r2SCAN meta-GGA predicts that Ti6MnSe2 (P-62m) has a manganese electric field gradient (Vzz) of 1.96 ×10²¹ V/m², a manganese electric field gradient (EFG) asymmetry parameter of 0.00, an absolute value of the nuclear quadrupole coupling constant of manganese of 15.7 MHz, a maximum manganese nuclear quadrupole resonance (NQR) frequency of 4.70 MHz, a selenium electric field gradient (Vzz) of -4.17 ×10²¹ V/m² and a selenium electric field gradient (EFG) asymmetry parameter of 0.00. r2SCAN meta-GGA gives monoclinic Rb₂S₂O₃·H₂O (C2/m) a nearest-neighbour H–O distance of 0.96 Å, a nearest-neighbour S–O distance of 1.47 Å, a shortest S–S bond length of 2.05 Å and a nearest-neighbour Rb–O distance of 2.85 Å.